## tetragonal BaCaSr3Zn (I4/mmm, tetragonal)
DFT (LDA) results
computed band gap: 0.00 eV

## Ba2PtAl (R3m)
DFT (PBEsol) results
density of states N(E) averaged over approximately EF ± 0.2 eV: 1.057 states/eV per atom

## orthorhombic AlGa2Sb3 (Cmc2_1, orthorhombic), (100) face, 13.0 Å thick film
HSEsol results
E_vac − E_CBM: 3.72 eV

## triclinic AsO8SbSc2 (P-1, triclinic)
DFT (r2SCAN) results
E_form: -2.50 eV atom⁻¹

## CsNaCdO2 (C2/c)
hybrid DFT (HSE06) results
computed band gap: 2.72 eV

## orthorhombic AlB4Mo (Immm, orthorhombic)
DFT (PBEsol) results
density of states N(E) averaged over approximately EF ± 0.4 eV: 0.285 states/eV per atom

## monoclinic Al6Pd5 (C2/m, monoclinic)
HISS results
density of states N(E) averaged over approximately EF ± 0.4 eV: 0.241 states/eV per atom

## orthorhombic Nb3Te2 (Fmmm, orthorhombic)
r2SCAN+D3(BJ) results
a-axis lattice constant: 4.938 Å
b lattice parameter: 4.941 Å
unit-cell edge length c: 18.20 Å
theoretical density: 7.990 g/cm³
average nearest-neighbor distance: 2.877 Å
avg. distance from Te to its 5 NNs: 2.895 Å

## trigonal HfS10Ti4 (P-3m1, trigonal), neutral sulfur-site vacancy (site 5 of 5), 45-atom simulation cell, with respect to the elemental phases
r2SCAN+D3(BJ)+SOC results
remark: doubtful: it includes the strain energy of another functional's geometry
defect formation energy: 4.06 eV

## rhombohedral Co2CuSc4 (R-3m, rhombohedral), (10-11) face, 11.2 Å thick film
SG4 results
remark: doubtful: it includes the strain energy of another functional's geometry
surface energy: 1.73 J m-2

## trigonal S4Se6Sn5 (P3m1, trigonal), antimony-on-tin substitution (site 4 of 5), substituted fraction x = 1/15
rVV10 results
computed energy separation between the highest filled and lowest empty states: 0.000 eV

## trigonal AlBaIrO6 (P312, trigonal), (11-20) face, 10.1 Å thick film
DFT (r2SCAN) results
surface energy: 0.73 J m-2